Simulation summary

Compound	Case	Method	Remark	Surface stress along the 5.09 Å cell edge (tensile positive) [N/m]	Surface stress perpendicular to the 5.09 Å cell edge (tensile positive) [N/m]	Absolute off-diagonal component of the surface stress tensor, with one axis along the 5.09 Å cell edge [N/m]
a free-standing (010) film of 6 cation layers cut from monoclinic (P21/c) HfO2	with 1 × (3 O replaced by 2 N) on each face per 26 Å² cell	r²SCAN+rVV10	not checked against measurements	-0.93	1.61	0.99